{"compound": "Si dangling bond back-bonded to three O atoms near the interface of SiO₂ on Si₀.₇₅Ge₀.₂₅(110) strained to Si", "system": "4.3 Å into the amorphous SiO2 from interface 2, total charge 0, reaction: Si-H + HCl → Si-Cl + H2", "method": "r²SCAN+rVV10", "remark": "one path at one site in one model; not checked against measurements", "energy of the transition state relative to the neutral passivated site alone and HCl in the gas [eV]": 1.68, "energy of the final state relative to the neutral passivated site alone and HCl in the gas [eV]": -0.82, "reaction energy from separated reactants to separated products [eV]": -0.83}